Simulation summary

CH3CHCHCH2 adsorbed on Rh(211) by rev-vdW-DF2 → minimum adsorbate–surface C–Rh distance 2.09 Å, longest intra-adsorbate C-C bond length 1.50 Å